Calculated properties

formula & system & functional & remark & result \\
\hline
SiO2 on Si(001) (model 3) & Si atom (bonded to 2 O at 1.62 to 1.65 Å and 2 Si at 2.31 to 2.32 Å; bonded to the added O; 2.5 Å into the Si from the interface) at a regular Si-Si bond with added O (charge 0; 1.5 Å into the Si from the interface) in a stack & PBEsol ΔSCF on HSE06 geometries & atoms' shifts narrowly missed their lab check; one small model of the interface; the frozen core made Si's shifts 12% too large in test molecules & Si 2p binding energy shift with respect to the average in the interior of defect-free silicon 1.32 eV; initial-state contribution to the Si 2p core-level shift relative to the mean line position inside the defect-free Si 0.65 eV; Si 2p final-state shift, referenced to the mean peak position in the interior of the pristine Si 0.67 eV \\
model 4 of SiO₂ on polar 4H-SiC surfaces & Si atom (bonded to 4 O at 1.61 to 1.64 Å; 4.2 Å from the defect's centre; 2.5 Å into the amorphous SiO2 from the interface at the Si face (0001) of 4H-SiC) at a regular C-C bond with added F (charge +1; 0.2 Å into the 4H-SiC from the interface at the Si face (0001) of 4H-SiC) in a stack & PBEsol ΔSCF on HSE06 geometries & atoms' shifts narrowly missed their lab check; one small model of the interface; the passivant doesn't stay bonded at the defect; a bond of the stack has broken; the named bond stays whole, and another breaks; the frozen core made Si's shifts 12% too large in test molecules; includes this model's interface dipole & Si 2p BE shift (reference: mean peak position inside defect-free 4H-SiC) 2.81 eV; Si 2p binding energy shift due to initial-state effects, relative to the line averaged over the 4H-SiC interior before the defect is introduced 1.50 eV; final-state term of ΔBE(Si 2p) vs. avg. BE inside defect-free 4H-SiC 1.31 eV \\
SiO₂/Si₀.₇₅Ge₀.₂₅(001) stack with the Si₀.₇₅Ge₀.₂₅ coherently strained to silicon & Si atom (bonded to 3 Si at 2.32 to 2.36 Å and 1 Ge at 2.39 Å; 3.9 Å from the defect's centre; 6.3 Å into the Si0.75Ge0.25 from the interface) at a Ge vacancy (charge -1; spin moment 1 μB; 6.3 Å into the Si0.75Ge0.25 from the interface) in a stack & r2SCAN ΔSCF on HSE06 geometries & atoms' shifts narrowly missed their lab check; one small model of the interface; the alloy is an ordered stand-in; the mean of any spin-split line; the frozen core made Si's shifts 12% too large in test molecules & ΔEB(Si 2p) relative to the same atom in the defect-free system -0.58 eV \\
all-amorphous HfO₂-on-SiO₂ stack & Si atom (bonded to 1 H at 1.46 Å and 3 O at 1.60 to 1.64 Å; bonded to the added H; 1.0 Å into the amorphous SiO2 from the interface) at interstitial H (charge -1; 2.3 Å into the amorphous SiO2 from the interface) in a stack & r2SCAN ΔSCF on HSE06 geometries & atoms' shifts narrowly missed their lab check; one small model of the interface; the frozen core made Si's shifts 12% too large in test molecules & Si 2p chemical shift from the average binding energy in the bulk-like region of the amorphous SiO₂ in the absence of the defect -1.79 eV \\
4H-carborundum & substitutional magnesium impurity at the silicon site neighboring a carbon-site vacancy, 4H polytype, charge -2, on the C site with 4 Si at 1.88 to 1.90 Å and the Si site with 4 C at 1.88 to 1.89 Å, atom: Si with 3 C at 1.90 to 1.93 Å, 1.9 Å from the defect & PBEsol ΔSCF on r2SCAN geometries & such values missed their lab check; the frozen core may make Si's shifts 10 to 20% too large & silicon 2p core-electron binding energy minus its value at the same site in the defect-free lattice -1.83 eV; Si 2p core-level binding energy shift relative to the average over Si sites in the perfect crystal -1.81 eV \\